Within MACE-MPA-0 (machine-learned potential), Cu2InScO4 (P-3m1) (on the lattice of Cu2InAlO4) is found to have a min. optical phonon freq. at Γ (imag. as negative) of 26.15 1/cm.
Within DFT-LDA, Co2P (Fm-3m) (+2.25% biaxial strain in the (001) plane, other dimensions held) is found to have a min. optical phonon freq. at Γ (imag. as negative) of 289.8 1/cm.
MgZnO2 (P4/mmm) ((001) plane strained biaxially by +3%, remaining dimensions unchanged) was studied in vdW-DF-cx, where its min. optical phonon freq. at Γ (imag. as negative) equals 135.5 1/cm.
ScGa2AlN4 (Cmmm) was studied in PET-OMAD-S (machine-learned potential), where its min. optical phonon freq. at Γ (imag. as negative) equals 141.7 1/cm.
TiTaRuCu (P4mm) was studied in DFT (PBEsol), where its min. optical phonon freq. at Γ (imag. as negative) equals 112.5 1/cm.
Within PET-MAD-S 1.6 (machine-learned potential), Tl6NI3 (Fm-3m) is found to have a min. optical phonon freq. at Γ (imag. as negative) of -107.0 1/cm.
Within PET-OMAD-S (machine-learned potential), Ag5CuSn2 (Pmm2) is found to have a min. optical phonon freq. at Γ (imag. as negative) of 22.37 1/cm.
Within MACE-MPA-0 (machine-learned potential), IrPt (R-3m) (+1.5% biaxial strain in the (10-10) plane) is found to have a min. optical phonon freq. at Γ (imag. as negative) of 79.29 1/cm.